DFT results

We ran r2SCAN+rVV10 on Bi2ZnTiO6 (space group P1) and found that its formation energy from the elements is -2.0 eV per atom.
We ran r2SCAN on K3YV2O8 (space group P-3m1) and found that its formation energy from the elements is -2.8 eV per atom.
When In1 Ni2 Sc2 (space group P4/mbm) is calculated with r2SCAN, the formation energy from the elements is -0.5 eV per atom.
When Au1 Cs2 F6 K1 (space group I4/mmm) is calculated with r2SCAN+rVV10, the formation energy from the elements is -2.4 eV per atom.
When Co2 O9 Rh1 Sr3 (space group Cm) is calculated with r2SCAN+U, the formation energy from the elements is -1.9 eV per atom.
Measurements on WTe2 (Pmn21) find a formation enthalpy of -38 kJ/mol, or -0.131 eV/atom (single crystal, 298.15 K, fluorine combustion calorimetry). We ran r2SCAN+rVV10 on 1T-tungsten ditelluride and found that its formation energy from the elements is 0.1 eV per atom.
When B1 Hg1 K1 O3 (space group P2$_{1}$/m) is calculated with PBEsol, the formation energy from the elements is -1.6 eV per atom.
When Li4PbO4 (space group Cmcm) is calculated with PBE, the formation energy from the elements is -1.6 eV per atom.
In experiments on Na2S (Fm-3m), the formation enthalpy is -89.8 kcal/mol (291 K). We ran HSE06 on sodium sulfide (space group P6$_{3}$/mmc) and found that its formation energy from the elements is -1.1 eV per atom.
When Be7 C2 Ni1 (space group I4/mmm) is calculated with r2SCAN, the formation energy from the elements is -0.2 eV per atom.
When Ca1 Ga1 Pt1 (space group Pnma) is calculated with r2SCAN, the formation energy from the elements is -1.0 eV per atom.
When La2ScAlO6 (space group Fm-3m) is calculated with PBE, the formation energy from the elements is -3.3 eV per atom.
When B1 Co1 O3 (space group R$\bar{3}$c) is calculated with PBE, the formation energy from the elements is -1.6 eV per atom.
When Ir1 Mg2 Ni1 O6 (space group R3) is calculated with r2SCAN, the formation energy from the elements is -1.7 eV per atom.
When Cr1 O8 V3 (space group Cm) is calculated with r2SCAN+U, the formation energy from the elements is -2.4 eV per atom.
When F1 Na1 O4 Yb4 (space group I4/m) is calculated with r2SCAN, the formation energy from the elements is -3.0 eV per atom.
We ran PBE on Cl3 N1 Y2 (space group C2/c) and found that its formation energy from the elements is -2.2 eV per atom.
We ran r2SCAN on iridium monoboride (space group P$\bar{6}$m2) and found that its formation energy from the elements is -0.2 eV per atom.
We ran r2SCAN+rVV10 on Au1 Cs6 Sb1 Te1 (space group P$\bar{6}$) and found that its formation energy from the elements is -0.7 eV per atom.
When Cl8 Li4 Ti3 (space group R3m) is calculated with r2SCAN, the formation energy from the elements is -1.7 eV per atom.
Experimentally, FeVO4 (P-1) has a formation enthalpy of -277.72 kcal/mol (298 K). When iron vanadate (space group Pnma) is calculated with r2SCAN+U, the formation energy from the elements is -2.1 eV per atom.
When spinel LiCr$_{2}$O$_{4}$ is calculated with r2SCAN, the formation energy from the elements is -2.3 eV per atom.
In experiments on KUO3 (Pm-3m), the formation enthalpy is -1522.9 kJ/mol (powder, 298.15 K, solution calorimetry). When cubic perovskite KUO$_{3}$ is calculated with r2SCAN+U, the formation energy from the elements is -3.2 eV per atom.
When Cl2 Cu3 O4 Sr2 (space group I4/mmm) is calculated with r2SCAN, the formation energy from the elements is -1.8 eV per atom.
We ran r2SCAN on Nb1 Si6 Ti2 (space group Fddd) and found that its formation energy from the elements is -0.5 eV per atom.
We ran PBE on B2 Pt1 Ta5 (space group I4/mcm) and found that its formation energy from the elements is -0.5 eV per atom.
When Al2 Mg2 O9 Si2 (space group P$\bar{3}$c1) is calculated with r2SCAN, the formation energy from the elements is -3.0 eV per atom.
When Cu1 I4 In1 (space group I$\bar{4}$) is calculated with PBE, the formation energy from the elements is -0.4 eV per atom.
We ran HSE06 on Lu2MgS4 (space group Fd-3m) and found that its formation energy from the elements is -2.1 eV per atom.
We ran PBE on β-lithium antimonide and found that its formation energy from the elements is -0.6 eV per atom.
When Hf1 O6 Sr2 Ti1 (space group Fm$\bar{3}$m) is calculated with r2SCANh, the formation energy from the elements is -3.6 eV per atom.
We ran r2SCAN+rVV10 on B2 S1 Se1 (space group R$\bar{3}$m) and found that its formation energy from the elements is -0.3 eV per atom.